Relaxed structures from a DFT study of interstitial H near the interface of Si3N4 on the polar faces of GaN

They can include metastable forms and reference structures, such as a clean host or a free molecule. Learned potentials proposed many of the starting structures, and made any amorphous part.

A periodic cell (Ga75H22N146Si50, charge +1), relaxed in r2SCAN:
293
Lattice="11.4786 0 0 -0.4415 11.4701 0 -0.2932 -0.2245 23.9293" pbc="T T T"
H 7.247 10.298 0.023
N 10.162 1.234 0.446
N 0.033 6.632 0.546
N 9.185 4.406 0.686
N 1.688 0.434 0.841
N 6.995 1.966 0.798
N 3.842 2.717 0.843
N 0.764 3.569 0.841
N 6.136 4.981 0.766
N 2.169 8.857 0.831
N 10.541 9.637 0.783
N 4.304 11.093 0.784
N 3.059 5.775 0.866
N 8.306 7.356 0.928
N 5.267 8.079 0.893
N 7.419 10.403 1.012
Ga 8.739 2.5 1.252
Ga 10.136 7.842 1.348
Ga 9.234 10.972 1.315
Ga 6.532 0.273 1.447
Ga 0.406 1.68 1.36
Ga 5.695 3.172 1.41
Ga 10.951 4.876 1.421
Ga 4.754 6.262 1.413
Ga 1.786 7.03 1.364
Ga 0.844 10.184 1.384
Ga 3.375 0.903 1.456
Ga 2.586 4.086 1.469
Ga 7.849 5.561 1.461
Ga 3.919 9.338 1.49
Ga 7 8.614 1.558
N 0.358 1.738 3.339
N 8.799 2.501 3.27
N 10.969 4.829 3.341
N 10.109 7.843 3.311
N 9.223 10.934 3.296
N 6.536 0.194 3.403
N 3.476 0.945 3.408
N 5.657 3.257 3.372
N 2.573 3.998 3.412
N 7.878 5.545 3.381
N 4.818 6.313 3.385
N 1.695 7.086 3.351
N 3.913 9.361 3.411
N 0.818 10.121 3.362
N 7.005 8.608 3.463
Ga 1.684 0.448 3.985
Ga 10.093 1.232 3.988
Ga 7.017 1.993 3.956
Ga 3.904 2.73 4.028
Ga 0.804 3.506 3.996
Ga 9.214 4.263 3.981
Ga 6.105 5.026 4.017
Ga 3.027 5.803 3.978
Ga -0.049 6.598 4.013
Ga 8.354 7.33 4.013
Ga 2.125 8.858 4.015
Ga 10.532 9.643 3.97
Ga 7.459 10.423 4.002
Ga 5.231 8.079 4.053
Ga 4.346 11.154 4.052
N 7.013 1.981 5.932
N 9.219 4.265 5.936
N 3.025 5.797 5.947
N 10.53 9.639 5.934
N 1.691 0.451 5.966
N 10.095 1.214 5.956
N 3.905 2.734 5.986
N 0.811 3.502 5.957
N 6.119 5.025 5.962
N -0.062 6.572 5.963
N 8.346 7.333 5.957
N 5.228 8.088 5.991
N 2.135 8.867 5.968
N 7.456 10.406 5.958
N 4.345 11.153 6.001
Ga 6.564 0.203 6.588
Ga 3.45 0.955 6.619
Ga 0.377 1.724 6.617
Ga 8.769 2.484 6.585
Ga 5.68 3.237 6.585
Ga 2.578 4.017 6.592
Ga 10.981 4.78 6.59
Ga 7.889 5.542 6.56
Ga 4.787 6.29 6.591
Ga 1.716 7.077 6.585
Ga 10.106 7.867 6.59
Ga 7.007 8.615 6.567
Ga 3.898 9.364 6.605
Ga 0.811 10.14 6.605
Ga 9.218 10.903 6.605
N 8.767 2.484 8.544
N 5.675 3.227 8.544
N 7.887 5.547 8.503
N 4.792 6.274 8.543
N 1.723 7.079 8.532
N 10.114 7.886 8.543
N 7 8.611 8.514
N 6.552 0.19 8.555
N 3.451 0.951 8.597
N 0.383 1.716 8.601
N 2.579 4.009 8.559
N 10.995 4.776 8.55
N 3.898 9.349 8.553
N 0.82 10.133 8.582
N 9.215 10.895 8.572
Ga 9.209 4.284 9.138
Ga -0.047 6.589 9.128
Ga 8.34 7.337 9.106
Ga 5.238 8.067 9.125
Ga 10.082 1.21 9.204
Ga 7.004 1.971 9.186
Ga 3.906 2.751 9.188
Ga 0.836 3.5 9.236
Ga 6.135 5.008 9.15
Ga 3.018 5.793 9.189
Ga 2.138 8.849 9.212
Ga 7.438 10.384 9.172
Ga 4.342 11.124 9.165
Ga 1.69 0.425 9.251
Ga 10.549 9.658 9.262
N 8.351 7.353 11.026
N 9.206 4.314 11.074
N 6.145 4.973 11.109
N 3.012 5.79 11.139
N -0.046 6.619 11.053
N 5.242 8.031 11.064
N 7.408 10.375 11.135
N 4.309 11.079 11.141
N 10.062 1.205 11.159
N 7.007 1.956 11.152
N 3.905 2.744 11.172
N 0.836 3.506 11.245
N 2.153 8.825 11.174
N 1.703 0.407 11.265
N 10.568 9.71 11.289
Ga 10.976 4.854 11.632
Ga 3.48 0.944 11.657
Ga 8.78 2.526 11.739
Ga 7.873 5.607 11.712
Ga 4.802 6.242 11.699
Ga 10.098 7.874 11.713
Ga 6.995 8.56 11.67
Ga 3.935 9.257 11.747
Ga 6.51 0.166 11.753
Ga 5.689 3.208 11.775
Ga 1.686 7.042 11.81
Ga 9.129 10.935 11.829
Ga 0.34 1.699 11.87
Ga 2.607 4.05 11.917
Ga 0.924 10.075 12.008
H 0.227 1.509 13.408
H 3.781 1.169 13.502
N 6.161 0.198 13.604
N 8.986 2.97 13.563
N 10.834 5.225 13.593
N 5.039 6.111 13.595
N 10.002 7.824 13.616
N 7.001 8.251 13.562
N 8.103 5.772 13.653
N 1.419 7.14 13.736
N 4.076 8.693 13.737
N 5.519 3.096 13.843
N 2.996 4.282 13.778
H 8.182 9.861 13.77
N 8.476 10.848 13.834
H 0.037 4.559 13.996
Si 9.22 4.601 14
N 1.574 9.826 13.956
H 6.504 3.159 14.117
H 4.285 9.617 14.145
Si 8.412 7.413 14.151
Si 5.513 7.619 14.189
Si 4.601 4.652 14.336
Si -0.199 6.869 14.262
Si 5.075 1.273 14.388
H 0.504 2.658 14.452
Si 2.4 8.347 14.483
H 9.286 10.797 14.49
Si 7.431 -0.03 14.732
N 0.621 3.442 15.102
Si 8.773 2.366 15.158
Si 2.237 3.936 15.248
Si 0.886 10.59 15.255
N 1.498 0.801 15.516
N 7.469 1.468 15.504
N 9.188 4.114 15.7
N 10.661 10.629 15.692
N 3.387 2.697 15.813
N 8.468 7.898 15.842
N 4.558 0.399 15.891
N 5.706 7.679 15.896
N 6.547 10.238 15.886
N 10.214 1.897 16
N -0.394 6.793 16.006
N 4.73 4.803 16.071
Si 10.801 3.467 16.213
N 2.816 8.046 16.166
Si -0.099 0.77 16.317
Si 2.967 1.165 16.323
H 8.763 4.722 16.394
N 1.987 5.278 16.383
Si 7.035 8.657 16.415
Si 9.788 7.584 16.897
Si 4.388 7.933 16.902
N 1.291 10.016 16.891
Si 5.249 10.861 16.912
H 6.388 1.983 17.028
Si 4.548 3.311 16.966
Si 3.484 5.388 17.197
Si 0.543 5.807 17.151
Si -0.358 10.17 17.313
N 4.248 9.572 17.544
N -0.36 4.278 17.619
Si 2.517 9.166 17.611
N 5.677 2.308 17.697
H 6.824 6.033 17.824
N 2.538 1.376 17.949
N 10.294 8.901 17.949
N -0.128 0.282 18.028
N 9.4 6.423 18.078
N 4.092 6.691 18.093
N 7.088 8.785 18.135
N 6.837 0.109 18.177
N 3.503 3.984 18.17
H 1.972 0.651 18.365
N 0.618 6.776 18.589
H 8.749 2.153 18.715
Si 7.931 5.992 18.795
Si 7.368 10.366 18.882
Si 2.668 2.748 18.954
N 9.685 2.216 19.109
Si 10.081 3.9 19.068
Si 5.911 1.262 19.152
N 8.364 4.42 19.326
N 2.114 8.858 19.342
Si 10.374 0.679 19.434
Si 10.574 6.527 19.365
N 8.975 10.677 19.509
Si 6.503 8.131 19.707
Si 10.104 9.299 19.655
Si 4.289 6.28 19.828
N 4.969 -0.066 19.955
N 1.291 3.04 19.972
Si 1.614 7.279 19.956
N 3.81 2.305 20.126
N 10.94 4.998 20.077
N 5.432 4.898 20.159
N 7.498 6.864 20.238
N 2.573 5.864 20.267
N 9.896 7.77 20.318
N 4.897 7.925 20.268
N 6.64 9.754 20.317
N 6.403 2.472 20.354
Si 7.121 4.034 20.434
N 2.14 0.324 20.515
Si 1.132 4.665 20.626
N -0.029 9.887 20.604
Si 1.718 10.069 20.593
Si 3.773 0.743 20.803
Si 4.902 3.366 20.758
Si 4.779 9.738 20.808
N 10.991 0.934 21.145
Si 1.13 1.601 21.067
H -0.388 10.698 21.127
Si 8.693 7.37 21.473
H 0.169 8.237 21.525
N 0.707 7.371 21.565
N 3.137 9.877 21.683
Si 7.26 10.095 21.918
N 8.364 0.287 22.149
N 7.369 4.299 22.17
N 0.776 4.835 22.33
N 8.205 8.746 22.319
N 4.524 3.637 22.415
N 9.547 6.027 22.363
N 5.53 10.148 22.405
H 7.565 0.821 22.514
N 4.081 0.941 22.477
Si 9.804 1.259 22.509
N 1.681 2.308 22.543
N 10.126 3.036 22.52
H 5.504 6.12 22.564
Si -0.163 6.242 22.656
Si 8.973 4.395 22.84
Si 5.793 4.722 22.947
Si 0.384 3.356 23.05
Si 4.052 10.828 22.964
Si 3.434 2.408 23.053
H 1.934 8.632 23.738
H 10.178 9.396 23.691
H 7.958 7.282 23.846
H 5.013 7.908 23.802

A periodic cell (Ga75H22N146Si50, net moment 1 μB), relaxed in r2SCAN:
293
Lattice="11.4786 0 0 -0.4415 11.4701 0 -0.2932 -0.2245 23.9293" pbc="T T T"
H 7.246 10.314 0.025
N 10.157 1.234 0.45
N 0.03 6.632 0.545
N 9.18 4.406 0.688
N 1.684 0.437 0.842
N 6.991 1.97 0.797
N 3.836 2.717 0.84
N 0.759 3.569 0.839
N 6.129 4.984 0.762
N 2.166 8.863 0.831
N 10.537 9.641 0.784
N 4.301 11.096 0.785
N 3.056 5.781 0.862
N 8.302 7.361 0.927
N 5.263 8.084 0.893
N 7.416 10.41 1.014
Ga 8.735 2.503 1.255
Ga 10.133 7.845 1.347
Ga 9.231 10.977 1.321
Ga 0.401 1.683 1.362
Ga 5.69 3.176 1.408
Ga 10.947 4.879 1.419
Ga 4.751 6.267 1.411
Ga 1.782 7.035 1.362
Ga 0.84 10.188 1.387
Ga 6.527 0.279 1.45
Ga 3.37 0.906 1.457
Ga 2.582 4.091 1.464
Ga 7.843 5.566 1.458
Ga 3.916 9.343 1.494
Ga 6.997 8.62 1.559
N 0.356 1.749 3.339
N 8.796 2.512 3.271
N 10.967 4.841 3.339
N 1.693 7.099 3.348
N 10.106 7.856 3.309
N 9.221 10.946 3.3
N 6.533 0.205 3.403
N 3.474 0.956 3.406
N 5.655 3.268 3.368
N 2.571 4.011 3.407
N 7.874 5.558 3.378
N 4.816 6.326 3.381
N 3.91 9.372 3.412
N 0.815 10.132 3.361
N 7.002 8.622 3.463
Ga 1.682 0.459 3.989
Ga 10.092 1.246 3.994
Ga 7.013 2.005 3.962
Ga 3.902 2.743 4.027
Ga 0.803 3.518 3.997
Ga 9.209 4.275 3.981
Ga 6.102 5.039 4.019
Ga 3.025 5.817 3.979
Ga -0.051 6.612 4.012
Ga 8.351 7.343 4.014
Ga 2.122 8.871 4.021
Ga 10.531 9.656 3.977
Ga 7.457 10.436 4.008
Ga 5.229 8.092 4.057
Ga 4.344 11.166 4.057
N 7.011 1.998 5.934
N 9.215 4.285 5.932
N 3.025 5.82 5.944
N 10.53 9.66 5.937
N 1.689 0.47 5.962
N 10.096 1.236 5.958
N 3.906 2.754 5.976
N 0.811 3.523 5.954
N 6.116 5.044 5.961
N -0.063 6.596 5.958
N 8.344 7.355 5.955
N 5.229 8.108 5.991
N 2.132 8.888 5.97
N 7.457 10.426 5.96
N 4.345 11.171 6.001
Ga 6.562 0.22 6.601
Ga 3.448 0.978 6.622
Ga 0.382 1.744 6.625
Ga 8.767 2.503 6.591
Ga 5.677 3.255 6.593
Ga 2.583 4.038 6.592
Ga 10.979 4.804 6.583
Ga 7.886 5.564 6.563
Ga 4.787 6.312 6.599
Ga 1.714 7.098 6.592
Ga 10.104 7.889 6.597
Ga 7.006 8.636 6.577
Ga 3.896 9.383 6.613
Ga 0.812 10.164 6.622
Ga 9.219 10.925 6.613
N 8.767 2.508 8.546
N 5.674 3.25 8.544
N 2.59 4.038 8.548
N 10.99 4.812 8.532
N 7.883 5.578 8.5
N 4.794 6.305 8.546
N 1.721 7.105 8.534
N 10.11 7.917 8.544
N 7.001 8.642 8.52
N 6.551 0.208 8.562
N 3.449 0.982 8.579
N 0.396 1.747 8.6
N 3.896 9.371 8.553
N 0.822 10.166 8.594
N 9.22 10.928 8.575
Ga 9.208 4.315 9.13
Ga -0.051 6.619 9.135
Ga 8.338 7.367 9.121
Ga 5.239 8.098 9.143
Ga 10.098 1.244 9.209
Ga 6.998 1.991 9.193
Ga 3.903 2.767 9.215
Ga 0.841 3.546 9.215
Ga 6.133 5.032 9.157
Ga 3.019 5.819 9.198
Ga 2.138 8.875 9.226
Ga 7.448 10.411 9.188
Ga 4.321 11.156 9.177
Ga 1.711 0.461 9.289
Ga 10.55 9.689 9.279
N 8.347 7.389 11.037
N 9.202 4.352 11.055
N 6.147 5 11.107
N 3.016 5.827 11.142
N -0.056 6.659 11.055
N 5.252 8.065 11.079
N 4.281 11.109 11.114
N 10.088 1.263 11.163
N 7 1.972 11.161
N 3.902 2.776 11.171
N 0.847 3.599 11.198
N 2.151 8.849 11.184
N 7.436 10.408 11.157
N 1.728 0.451 11.282
N 10.559 9.747 11.297
Ga 10.96 4.897 11.649
Ga 6.482 0.166 11.719
Ga 8.78 2.576 11.706
Ga 7.875 5.636 11.719
Ga 4.806 6.269 11.706
Ga 10.094 7.913 11.73
Ga 7.004 8.601 11.708
Ga 5.676 3.234 11.778
Ga 1.679 7.066 11.818
Ga 3.937 9.297 11.758
Ga 3.503 0.985 11.861
Ga 0.391 1.804 11.856
Ga 2.614 4.08 11.918
Ga 9.138 11.008 11.86
Ga 0.93 10.118 12.013
H 0.102 0.473 13.394
H -0.55 11.198 13.443
N 6.079 -0.022 13.543
H 3.826 1.154 13.457
N 8.94 2.948 13.561
N 10.791 5.205 13.584
N 8.085 5.782 13.636
N 5.013 6.104 13.602
N 10 7.829 13.63
N 6.984 8.284 13.597
N 1.404 7.123 13.741
N 4.061 8.678 13.75
N 2.948 4.276 13.795
N 5.571 3.141 13.857
N 8.984 -0.011 13.951
H -0.015 4.537 13.995
N 1.575 9.804 13.981
H 6.541 3.376 14.097
Si 9.149 4.574 14.084
H 4.262 9.615 14.133
Si 8.404 7.426 14.153
Si 5.497 7.609 14.198
Si -0.217 6.84 14.267
H 0.443 2.646 14.421
Si 4.554 4.649 14.351
Si 2.388 8.328 14.49
H 9.263 10.948 14.505
Si 5.542 1.315 14.553
Si 6.924 11.173 14.626
Si 8.8 1.709 14.722
N 0.541 3.378 15.131
N 7.212 1.374 15.274
Si 2.166 3.891 15.255
Si 0.883 10.574 15.274
N 1.489 0.791 15.504
N 9.203 4.321 15.749
N 10.657 10.608 15.722
N 3.353 2.717 15.838
N 4.627 0.432 15.904
N 10.079 1.817 15.91
N 5.694 7.635 15.911
N 8.47 7.863 15.861
N 6.569 10.164 15.931
N -0.39 6.786 16.018
N 4.698 4.815 16.084
Si 10.608 3.44 16.166
N 2.802 8.026 16.178
Si -0.13 0.777 16.301
Si 2.995 1.157 16.279
H 9.053 5.109 16.367
N 1.941 5.236 16.39
Si 7.034 8.582 16.446
Si 9.804 7.581 16.905
Si 4.374 7.909 16.906
N 1.295 10.026 16.919
Si 5.254 10.851 16.923
Si 4.523 3.321 16.975
H 6.401 2.037 17.055
Si 3.437 5.377 17.198
Si 0.494 5.738 17.152
Si -0.356 10.182 17.335
N 4.247 9.556 17.544
N 11.07 4.189 17.608
Si 2.513 9.15 17.616
N 5.679 2.339 17.715
H 6.806 6.036 17.838
N 2.576 1.339 17.928
N -0.149 0.305 18.027
N 10.309 8.897 17.966
N 9.393 6.423 18.089
N 4.057 6.678 18.103
N 6.847 0.106 18.176
N 3.483 3.984 18.192
N 7.085 8.755 18.159
H 2.038 0.596 18.347
N 0.604 6.728 18.591
H 8.726 2.123 18.676
Si 7.922 5.978 18.795
Si 2.66 2.717 18.936
Si 7.365 10.348 18.887
Si 10.056 3.87 19.049
N 9.634 2.19 19.129
Si 5.905 1.261 19.151
N 8.348 4.412 19.333
N 2.102 8.834 19.348
Si 10.353 0.671 19.436
Si 10.562 6.497 19.374
N 8.971 10.657 19.518
Si 6.497 8.111 19.724
Si 10.103 9.28 19.664
Si 4.272 6.26 19.827
Si 1.601 7.25 19.948
N 4.969 -0.079 19.955
N 1.288 3.012 19.968
N 3.803 2.289 20.122
N 10.921 4.96 20.075
N 5.423 4.887 20.166
N 2.561 5.842 20.276
N 7.494 6.846 20.25
N 9.896 7.752 20.328
N 4.889 7.908 20.276
N 6.632 9.741 20.323
N 6.393 2.46 20.367
Si 7.11 4.024 20.436
N 2.135 0.305 20.515
Si 1.117 4.638 20.614
N -0.034 9.875 20.616
Si 1.713 10.049 20.595
Si 3.769 0.73 20.799
Si 4.889 3.355 20.755
Si 4.775 9.724 20.809
N 10.983 0.923 21.148
Si 1.124 1.585 21.061
H -0.391 10.69 21.13
Si 8.688 7.356 21.476
H 0.164 8.221 21.526
N 0.703 7.355 21.567
N 3.133 9.865 21.687
Si 7.255 10.083 21.922
N 8.359 0.274 22.156
N 7.36 4.291 22.174
N 0.767 4.82 22.323
N 8.199 8.733 22.324
N 4.513 3.629 22.414
N 9.542 6.015 22.368
N 5.525 10.137 22.411
H 7.559 0.811 22.512
N 4.073 0.932 22.475
Si 9.798 1.251 22.509
N 1.671 2.293 22.542
N 10.116 3.026 22.525
H 5.492 6.114 22.559
Si -0.167 6.23 22.652
Si 8.964 4.387 22.84
Si 5.783 4.717 22.941
Si 3.424 2.4 23.048
Si 0.376 3.345 23.046
Si 4.048 10.822 22.964
H 1.932 8.639 23.738
H 10.174 9.402 23.692
H 7.954 7.294 23.846
H 5.009 7.918 23.802

A periodic cell (Ga75H22N146Si50, net moment 1 μB), relaxed in r2SCAN:
293
Lattice="11.4786 0 0 -0.4415 11.4701 0 -0.2932 -0.2245 23.9293" pbc="T T T"
H 7.244 10.299 0.019
N 10.162 1.228 0.435
N 0.034 6.63 0.539
N 9.183 4.404 0.681
N 1.688 0.431 0.831
N 6.992 1.965 0.785
N 3.838 2.713 0.837
N 0.761 3.565 0.834
N 6.132 4.979 0.762
N 2.169 8.857 0.826
N 10.541 9.634 0.777
N 4.302 11.091 0.78
N 3.059 5.776 0.854
N 8.305 7.356 0.923
N 5.265 8.078 0.889
N 7.418 10.403 1.007
Ga 8.736 2.497 1.251
Ga 10.136 7.84 1.348
Ga 9.234 10.971 1.315
Ga 6.531 0.275 1.447
Ga 0.404 1.676 1.357
Ga 5.693 3.169 1.409
Ga 10.949 4.874 1.42
Ga 4.752 6.262 1.413
Ga 1.787 7.029 1.363
Ga 0.843 10.183 1.383
Ga 3.371 0.901 1.456
Ga 2.584 4.088 1.464
Ga 7.847 5.561 1.459
Ga 3.918 9.337 1.491
Ga 6.999 8.614 1.558
N 0.358 1.742 3.332
N 8.797 2.507 3.264
N 10.969 4.834 3.338
N 1.695 7.091 3.346
N 10.108 7.848 3.308
N 9.223 10.939 3.292
N 6.535 0.199 3.398
N 3.475 0.95 3.402
N 5.656 3.262 3.366
N 2.572 4.005 3.404
N 7.876 5.551 3.378
N 4.816 6.318 3.381
N 3.912 9.366 3.408
N 0.817 10.125 3.357
N 7.003 8.614 3.46
Ga 1.683 0.452 3.985
Ga 10.093 1.239 3.986
Ga 7.015 1.998 3.959
Ga 3.903 2.736 4.026
Ga 0.805 3.51 3.995
Ga 9.212 4.269 3.98
Ga 6.104 5.031 4.018
Ga 3.026 5.809 3.982
Ga -0.049 6.603 4.012
Ga 8.354 7.337 4.014
Ga 2.124 8.863 4.018
Ga 10.533 9.649 3.973
Ga 7.459 10.43 4.003
Ga 5.231 8.085 4.055
Ga 4.346 11.159 4.053
N 7.011 1.991 5.93
N 9.219 4.278 5.934
N 3.026 5.808 5.948
N 10.534 9.65 5.936
N 1.692 0.461 5.958
N 10.097 1.227 5.952
N 3.906 2.746 5.977
N 0.814 3.513 5.952
N 6.119 5.036 5.962
N -0.06 6.585 5.962
N 8.346 7.347 5.957
N 5.23 8.099 5.991
N 2.135 8.878 5.968
N 7.457 10.417 5.957
N 4.346 11.163 5.998
Ga 6.564 0.213 6.594
Ga 3.45 0.969 6.618
Ga 0.383 1.734 6.618
Ga 8.767 2.495 6.582
Ga 5.677 3.247 6.59
Ga 2.581 4.026 6.596
Ga 10.984 4.79 6.586
Ga 7.889 5.556 6.56
Ga 4.788 6.304 6.596
Ga 1.717 7.089 6.589
Ga 10.107 7.879 6.594
Ga 7.007 8.629 6.571
Ga 3.898 9.375 6.608
Ga 0.815 10.156 6.615
Ga 9.22 10.916 6.602
N 8.762 2.502 8.54
N 5.672 3.243 8.547
N 10.999 4.794 8.547
N 7.885 5.57 8.505
N 4.793 6.296 8.548
N 1.724 7.094 8.538
N 7.001 8.632 8.521
N 6.552 0.201 8.56
N 3.452 0.975 8.579
N 0.395 1.733 8.597
N 2.584 4.024 8.561
N 10.114 7.905 8.554
N 3.897 9.363 8.554
N 0.827 10.158 8.595
N 9.219 10.917 8.57
Ga 9.21 4.303 9.12
Ga -0.044 6.602 9.125
Ga 8.336 7.36 9.107
Ga 5.238 8.089 9.136
Ga 10.093 1.235 9.189
Ga 6.998 1.983 9.187
Ga 3.904 2.757 9.213
Ga 0.841 3.515 9.235
Ga 6.131 5.023 9.15
Ga 3.021 5.804 9.194
Ga 2.14 8.866 9.218
Ga 7.448 10.404 9.179
Ga 4.325 11.149 9.169
Ga 1.714 0.454 9.281
Ga 10.554 9.689 9.265
N 8.352 7.382 11.042
N 10.072 1.253 11.135
N 9.206 4.346 11.055
N 6.15 4.996 11.109
N 3.014 5.806 11.147
N -0.048 6.634 11.065
N 5.255 8.053 11.081
N 4.283 11.103 11.115
N 6.999 1.965 11.163
N 3.907 2.768 11.18
N 0.838 3.53 11.244
N 2.156 8.837 11.186
N 7.437 10.399 11.155
N 1.736 0.445 11.289
N 10.566 9.746 11.34
Ga 10.972 4.86 11.631
Ga 10.105 7.904 11.639
Ga 6.486 0.157 11.714
Ga 8.777 2.567 11.694
Ga 7.878 5.622 11.691
Ga 4.805 6.259 11.703
Ga 7.002 8.6 11.695
Ga 3.942 9.292 11.745
Ga 3.515 0.98 11.846
Ga 5.681 3.231 11.779
Ga 1.694 7.057 11.806
Ga 0.354 1.719 11.859
Ga 2.609 4.057 11.923
Ga 9.131 11.016 11.859
Ga 0.948 10.121 12.004
H 0.194 1.55 13.399
N 6.09 -0.046 13.541
H 3.928 1.183 13.485
N 8.942 2.962 13.553
N 10.799 5.215 13.584
N 8.134 5.8 13.618
N 5.016 6.106 13.605
N 6.975 8.282 13.596
N 1.427 7.12 13.749
N 10.021 7.844 13.654
N 2.946 4.278 13.802
N 4.061 8.685 13.755
N 5.572 3.156 13.85
N 8.998 0.018 13.958
H -0.012 4.535 14.002
H 10.228 8.793 13.982
N 1.562 9.794 13.979
H 6.541 3.375 14.104
Si 9.16 4.569 14.086
H 4.275 9.628 14.121
Si 8.333 7.4 14.179
Si 5.481 7.614 14.202
Si -0.139 6.762 14.307
H 0.435 2.659 14.439
Si 4.557 4.646 14.35
Si 5.495 1.301 14.514
Si 2.404 8.338 14.5
H 9.301 11.011 14.504
Si 6.931 11.197 14.632
Si 8.792 1.726 14.718
N 0.539 3.403 15.138
N 7.198 1.391 15.255
Si 2.172 3.892 15.265
Si 0.91 10.592 15.268
N 1.501 0.8 15.507
N 10.673 10.606 15.671
N 3.358 2.719 15.844
N 9.207 4.331 15.751
N 4.62 0.42 15.904
N 10.077 1.827 15.908
N 5.701 7.642 15.912
N 8.481 7.88 15.852
N 6.578 10.175 15.931
N -0.383 6.777 16.026
N 4.705 4.818 16.084
Si 10.611 3.444 16.175
N 2.808 8.028 16.183
Si -0.128 0.784 16.273
Si 3.004 1.161 16.289
H 9.05 5.111 16.376
N 1.949 5.242 16.398
Si 7.032 8.599 16.451
Si 9.806 7.576 16.917
Si 4.381 7.912 16.915
N 1.298 10.026 16.91
Si 5.256 10.857 16.924
H 6.397 2.027 17.041
Si 4.533 3.324 16.974
Si 3.449 5.38 17.202
Si 0.505 5.726 17.176
Si -0.357 10.184 17.309
N 4.252 9.559 17.546
N 11.071 4.193 17.616
Si 2.516 9.155 17.618
N 5.683 2.335 17.709
H 6.813 6.033 17.834
N 2.573 1.344 17.931
N 10.307 8.903 17.946
N -0.16 0.301 17.993
N 9.394 6.419 18.089
N 4.067 6.68 18.105
N 6.851 0.11 18.173
N 3.492 3.986 18.191
N 7.093 8.757 18.157
H 2.039 0.601 18.355
N 0.604 6.734 18.594
H 8.734 2.125 18.654
Si 7.921 5.976 18.8
Si 2.667 2.721 18.938
Si 7.368 10.353 18.886
Si 5.908 1.264 19.15
N 9.638 2.19 19.115
Si 10.057 3.869 19.059
N 8.353 4.412 19.336
N 2.104 8.835 19.343
Si 10.358 0.673 19.422
Si 10.565 6.497 19.382
N 8.977 10.659 19.504
Si 6.501 8.115 19.727
Si 10.106 9.285 19.655
Si 4.279 6.261 19.831
N 4.971 -0.077 19.948
N 1.293 3.017 19.964
Si 1.606 7.255 19.953
N 3.812 2.288 20.116
N 10.926 4.962 20.076
N 5.428 4.888 20.161
N 7.497 6.848 20.248
N 2.566 5.846 20.273
N 9.895 7.758 20.318
N 4.893 7.911 20.275
N 6.636 9.744 20.319
N 6.398 2.461 20.363
Si 7.115 4.023 20.44
N 2.139 0.309 20.507
Si 1.123 4.64 20.619
N -0.031 9.879 20.601
Si 1.717 10.054 20.591
Si 3.773 0.73 20.797
Si 4.894 3.356 20.755
Si 4.777 9.729 20.807
N 10.987 0.925 21.129
Si 1.127 1.588 21.056
H -0.389 10.696 21.115
Si 8.693 7.36 21.477
H 0.165 8.222 21.523
N 0.703 7.357 21.56
N 3.135 9.868 21.679
Si 7.257 10.089 21.92
N 8.36 0.279 22.142
N 7.363 4.292 22.172
N 0.772 4.822 22.323
N 8.204 8.74 22.314
N 4.515 3.629 22.41
N 9.546 6.017 22.36
N 5.526 10.141 22.403
H 7.563 0.817 22.506
N 4.076 0.933 22.47
Si 9.802 1.25 22.505
N 1.674 2.295 22.534
N 10.12 3.027 22.513
H 5.494 6.11 22.556
Si -0.163 6.231 22.657
Si 8.968 4.387 22.839
Si 5.785 4.715 22.945
Si 3.427 2.399 23.048
Si 0.378 3.344 23.045
Si 4.049 10.823 22.965
H 1.935 8.631 23.734
H 10.179 9.396 23.685
H 7.955 7.283 23.842
H 5.01 7.908 23.798
